When Zr4RhZn3 (space group P4/mmm) is calculated with r2SCAN meta-GGA, the resistivity–mean free path product along the worst axis is 28.8 ×10⁻¹⁶ Ω m².

When U2O(PO4)2 (space group Cmce) is calculated with HSE06 hybrid DFT, the maximum absolute local magnetic moment on U (atomic-sphere integration) is 1.60 μB.